## single interstitial Bi atom in a-Ta75Si25, starting positions at the largest voids, after relaxation, mean over sites
r²SCAN results
remark: a learned potential made the glass
atoms-in-molecules (AIM) charge on Bi in its relaxed site: -0.82 e
Bader atomic volume of Bi in the relaxed resting position: 23.0 Å³
m_Bi at the local minimum: 0 μB
shortest interatomic distance from Bi after relaxation: 2.72 angstrom

## RhAl in Pm-3m, Bi on Al's site
r²SCAN results
q_Bader(Bi): 0.44 e
Bi magnetic moment: 0 μB
V_rel: 13.3 Å³
shortest bismuth-rhodium distance: 2.66 angstrom
shortest bismuth-aluminum distance: 3.06 angstrom